Calculated properties

formula, case, functional, remark, result
Pt(111) (clean surface), "tricarbonyl(1,3-cyclohexadiene)ruthenium adsorbed, surface cell area 1.07 nm², p = 10 Pa", transition-state theory on optB88-vdW//r²SCAN+rVV10, not checked against measurements; its electronic state is in doubt; the adsorbed molecule has a nearly broken bond, "log10 of the equilibrium fractional coverage by the intact molecule, ignoring reactions (250 °C) 0.0"
"SiOCH model surface of methylated a-SiO₂ (2.8 Si-CH₃/nm², 1.4 OH/nm²)", "tris(acetylacetonato)ruthenium adsorbed on a full inhibitor layer of bis(dimethylamino)dimethylsilane (bound by SiMe2(NMe2)2 + H* → SiC4H12N* + C2H7N; 0.7 per nm²), surface cell area 1.45 nm², p = 10 Pa", transition-state theory on optB88-vdW//r²SCAN+rVV10, not checked against measurements; crowded by its periodic images; one patch of a glass that a learned potential made; the slab may have a lower form; with estimated vibrations, "log10 of the equilibrium fractional coverage by the intact molecule, ignoring reactions (250 °C) -2.5"
amorphous TiO2 with 4.1 OH per nm², "MoO2Cl2 adsorbed on a full inhibitor layer of trimethoxy(propyl)silane (bound by Si(nPr)(OMe)3 + H* → SiC5H13O2* + CH4O; 2.0 per nm²), less one molecule per cell,, 1.46 nm² cell, gas at 10 Pa", transition-state theory on rev-vdW-DF2//r²SCAN+rVV10, not checked against measurements; one patch of a glass that a learned potential made; with estimated vibrations, "log10 of the equilibrium fractional coverage by the intact molecule, ignoring reactions (400 °C) -6.2"
bare Cu(111), "tricarbonyl(trimethylenemethane)ruthenium adsorbed on a full inhibitor layer of CF3COOH (bound by CF3COOH → C2O2F3* + ½ H2; 6.1 per nm²), less one molecule per cell,, 1.48 nm² cell, gas at 10 Pa", transition-state theory on rev-vdW-DF2//r²SCAN+rVV10, not checked against measurements; with estimated vibrations, "log10 of the equilibrium fractional coverage by the intact molecule, ignoring reactions (250 °C) -9.4"